[HSE06 on r2SCAN geometries] amorphous mixed oxide of indium, gallium and zinc in the atomic proportions 3:1:1, In atom (bonded to 6 O; 3.77 Å from the defect) at interstitial H (charge -1; as H on metal; nearest metals Zn at 1.7 Å, In at 1.8 Å, Zn at 2.8 Å, Ga at 3.1 Å and In at 3.2 Å) (remark: such values missed their lab check, which had only other elements; a learned potential made the glass; usually not the lowest form at this charge): indium-115 quadrupolar coupling C_Q = -131 MHz
[LAK on r2SCAN geometries] amorphous mixed oxide of indium, gallium and zinc in the atomic proportions 1:2:1, In atom (bonded to 5 O; 2.81 Å from the defect) at interstitial H (charge +1; as a hydroxyl; nearest metals Ga at 2.4 Å, Ga at 2.4 Å, Zn at 2.6 Å, Zn at 2.7 Å and In at 2.8 Å) (remark: such values missed their lab check, which had only other elements; a learned potential made the glass): indium-115 quadrupolar coupling C_Q = -122 MHz
[HSE06 on r2SCAN geometries] amorphous In-Zn oxide (In:Zn = 2:1), In atom (bonded to 5 O; to 6 O without the defect; 2.38 Å from the defect) at an O vacancy (charge +2; the missing O was bonded to 4 In; nearest metals In at 2.4 Å, In at 2.4 Å, In at 2.7 Å, In at 2.9 Å and Zn at 3.6 Å) (remark: such values missed their lab check, which had only other elements; a learned potential made the glass): indium-115 quadrupolar coupling C_Q = 333 MHz
[LAK on r2SCAN geometries] amorphous In-Ga oxide (In:Ga = 3:1), In atom (bonded to 5 O; 2.49 Å from the defect) at interstitial H (charge -1; as a hydroxyl; nearest metals In at 2.5 Å, In at 2.5 Å, In at 2.6 Å, In at 2.8 Å and In at 3.2 Å) (remark: such values missed their lab check, which had only other elements; a learned potential made the glass; metals trap two of the electrons, and in HSE06 such forms are almost never as stable as charge +1; includes a lasting rearrangement of the glass): indium-115 quadrupolar coupling C_Q = 328 MHz
[r2SCAN] a-InZnO (In:Zn = 5:1), In atom (bonded to 5 O; 3.02 Å from the defect) at interstitial H (charge +1; as a hydroxyl; nearest metals Zn at 2.5 Å, Zn at 2.5 Å, In at 2.7 Å, In at 2.7 Å and In at 2.8 Å) (remark: such values missed their lab check, which had only other elements; a learned potential made the glass): indium-115 quadrupolar coupling C_Q = -243 MHz, EFG asymmetry parameter η = 0.56
[r2SCAN] low-density a-InGaZnO4 model with ρ = 4.75 g·cm⁻³, In atom (bonded to 6 O; 3.16 Å from the defect) at an O vacancy (charge +2; the missing O was bonded to 2 In and 1 Ga; nearest metals Ga at 2.1 Å, In at 2.3 Å, In at 3.2 Å, In at 3.2 Å and Zn at 4.0 Å) (remark: such values missed their lab check, which had only other elements; a learned potential made the glass; includes a lasting rearrangement of the glass): indium-115 quadrupolar coupling C_Q = -284 MHz, EFG asymmetry parameter η = 0.56
[HSE06 on r2SCAN geometries] amorphous In-Ga oxide (In:Ga = 2:1), In atom (bonded to 5 O; 2.82 Å from the defect) at an O vacancy (charge +2; the missing O was bonded to 4 In; nearest metals In at 2.3 Å, In at 2.4 Å, In at 2.5 Å, In at 2.8 Å and In at 3.0 Å) (remark: such values missed their lab check, which had only other elements; a learned potential made the glass): indium-115 quadrupolar coupling C_Q = 332 MHz
[r2SCAN with semicore states] amorphous mixed oxide of indium, gallium and zinc in the atomic proportions 2:1:3, In atom (bonded to 5 O at 2.10 to 2.18 Å), defect-free, melt-quenched sample 3 (remark: such values missed their lab check, which had only other elements; a learned potential made the glass): indium-115 quadrupolar coupling C_Q = 233 MHz
[HSE06 on r2SCAN geometries] a-InZnO (In:Zn = 1:1), In atom (bonded to 6 O; 2.92 Å from the defect) at interstitial H (charge -1; as H on metal; nearest metals Zn at 1.6 Å, Zn at 1.6 Å, In at 2.9 Å, In at 2.9 Å and In at 3.2 Å) (remark: such values missed their lab check, which had only other elements; a learned potential made the glass; usually not the lowest form at this charge; includes a lasting rearrangement of the glass): indium-115 quadrupolar coupling C_Q = 151 MHz
[HSE06 on r2SCAN geometries] glassy In2O3, In atom (bonded to 6 O; 3.62 Å from the defect) at interstitial H (charge +1; as a hydroxyl; nearest metals In at 2.6 Å, In at 2.6 Å, In at 2.6 Å, In at 2.7 Å and In at 2.8 Å) (remark: such values missed their lab check, which had only other elements; a learned potential made the glass): indium-115 quadrupolar coupling C_Q = 178 MHz
[r2SCAN] a-InGaO (In:Ga = 1:1), In atom (bonded to 6 O; 2.74 Å from the defect) at interstitial H (charge +1; as a hydroxyl; nearest metals Ga at 2.4 Å, Ga at 2.5 Å, In at 2.6 Å, In at 2.6 Å and In at 2.7 Å) (remark: such values missed their lab check, which had only other elements; a learned potential made the glass): indium-115 quadrupolar coupling C_Q = -268 MHz, EFG asymmetry parameter η = 0.85
[r2SCAN] amorphous mixed oxide of indium, gallium and zinc in the atomic proportions 2:3:1, In atom (bonded to 5 O; 3.98 Å from the defect) at an O vacancy (charge +2; the missing O was bonded to 1 In and 2 Ga; nearest metals Ga at 2.0 Å, In at 2.0 Å, Ga at 3.0 Å, Ga at 3.1 Å and Ga at 3.5 Å) (remark: such values missed their lab check, which had only other elements; a learned potential made the glass): indium-115 quadrupolar coupling C_Q = 157 MHz, EFG asymmetry parameter η = 0.62
[r2SCAN] amorphous mixed oxide of indium, gallium and zinc in the atomic proportions 4:1:1, In atom (bonded to 5 O; to 6 O without the defect; 2.60 Å from the defect) at interstitial H (charge +1; as a hydroxyl; nearest metals Ga at 2.6 Å, In at 2.6 Å, In at 2.8 Å, In at 3.0 Å and In at 3.3 Å) (remark: such values missed their lab check, which had only other elements; a learned potential made the glass; the structure isn't a minimum in HSE06; includes a lasting rearrangement of the glass): indium-115 quadrupolar coupling C_Q = -126 MHz, EFG asymmetry parameter η = 0.17
[LAK on r2SCAN geometries] a-InGaO (In:Ga = 1:2), In atom (bonded to 5 O; 3.67 Å from the defect) at interstitial H (charge -1; as a hydroxyl; nearest metals Ga at 2.3 Å, Ga at 2.4 Å, Ga at 2.6 Å, Ga at 3.0 Å and In at 3.3 Å) (remark: such values missed their lab check, which had only other elements; a learned potential made the glass; metals trap two of the electrons, and in HSE06 such forms are almost never as stable as charge +1): indium-115 quadrupolar coupling C_Q = 200 MHz
[LAK on r2SCAN geometries] amorphous mixed oxide of indium, gallium and zinc in the atomic proportions 10:1:1, In atom (bonded to 5 O; 3.89 Å from the defect) at an O vacancy (charge +2; the missing O was bonded to 2 In and 1 Zn; nearest metals Zn at 1.7 Å, In at 2.5 Å, In at 2.6 Å, In at 3.4 Å and In at 3.5 Å) (remark: such values missed their lab check, which had only other elements; a learned potential made the glass): indium-115 quadrupolar coupling C_Q = 257 MHz
[r2SCAN with semicore states] amorphous mixed oxide of indium, gallium and zinc in the atomic proportions 5:1:6, In atom (bonded to 5 O at 2.10 to 2.21 Å), defect-free, melt-quenched sample 7 (remark: such values missed their lab check, which had only other elements; a learned potential made the glass): indium-115 quadrupolar coupling C_Q = 149 MHz
[HSE06 on r2SCAN geometries] amorphous In-Ga-Zn oxide (In:Ga:Zn = 3:1:2), In atom (bonded to 6 O; 3.78 Å from the defect) at an O vacancy holding one H (charge +1; as H on metal; the missing O was bonded to 1 In and 2 Zn; nearest metals Zn at 1.9 Å, Zn at 2.0 Å, In at 2.1 Å, In at 3.3 Å and Ga at 3.4 Å) (remark: such values missed their lab check, which had only other elements; a learned potential made the glass): indium-115 quadrupolar coupling C_Q = -269 MHz
[r2SCAN] amorphous mixed oxide of indium, gallium and zinc in the atomic proportions 2:1:1, In atom (bonded to 6 O; 3.90 Å from the defect) at two interstitial H from a split H2 (charge 0; as one H on metal and a hydroxyl; the metals nearest to either H are In at 1.7 Å, Zn at 2.5 Å, Ga at 2.6 Å, In at 2.6 Å and Ga at 3.0 Å) (remark: such values missed their lab check, which had only other elements; a learned potential made the glass; the structure isn't a minimum in HSE06): indium-115 quadrupolar coupling C_Q = -114 MHz, EFG asymmetry parameter η = 0.57
[LAK on r2SCAN geometries] amorphous In-Ga-Zn oxide (In:Ga:Zn = 3:2:1), In atom (bonded to 6 O at 2.10 to 2.29 Å), defect-free, quenched sample 7 (remark: such values missed their lab check, which had only other elements; a learned potential made the glass): indium-115 quadrupolar coupling C_Q = -161 MHz
[r2SCAN] a-InZnO (In:Zn = 1:2), In atom (bonded to 5 O; to 6 O without the defect; 3.56 Å from the defect) at an O vacancy (charge +2; the missing O was bonded to 2 In and 2 Zn; nearest metals Zn at 1.7 Å, In at 2.2 Å, In at 2.3 Å, Zn at 2.9 Å and Zn at 3.2 Å) (remark: such values missed their lab check, which had only other elements; a learned potential made the glass): indium-115 quadrupolar coupling C_Q = 233 MHz, EFG asymmetry parameter η = 0.14